DFT results

Calculations on rhombohedral BiAlO₃ with DFT (r2SCAN) yield a high-frequency dielectric constant ε∞ (r2SCAN) of 5.43.
With DFT (r2SCAN), we obtain for CuAu-ordered GaAs₀.₅P₀.₅ a high-frequency dielectric constant ε∞ (r2SCAN) of 10.40.
With DFT (r2SCAN), we obtain for CdGaSbTe (Pmn2₁) a high-frequency dielectric constant ε∞ (r2SCAN) of 10.93.
Calculations on SrSnO3 (R-3) with DFT (r2SCAN) yield a high-frequency dielectric constant ε∞ (r2SCAN) of 3.55.
With DFT (r2SCAN), we obtain for KAg2SbS4 (I-42m) a high-frequency dielectric constant ε∞ (r2SCAN) of 5.89.
With DFT (r2SCAN), we obtain for Na₄OBr₂ (I4/mmm) a high-frequency dielectric constant ε∞ (r2SCAN) of 2.81.
Calculations on SrAg₂GeS₄ (I222) with DFT (r2SCAN) yield a high-frequency dielectric constant ε∞ (r2SCAN) of 6.08.
Calculations on Ca₆Si₂O (P2₁/c) with DFT (r2SCAN) yield a high-frequency dielectric constant ε∞ (r2SCAN) of 12.92.